Compound; System; Method; Distance between Ni and its 6 nearest O neighbours [Å]; Ni–O bond-stretching stiffness for each of the 6 O atoms closest to Ni [eV/Å²]; Distance between Ni and its 2 nearest Ga neighbours [Å]; Ni–Ga bond-stretching stiffness for each of the 2 Ga atoms closest to Ni [eV/Å²]
alpha-gallium oxide; Ni_{i} defect, charge state +2, 2 unpaired electrons; DFT-PBEsol; 2.02; 5.1; 2.31; 8.0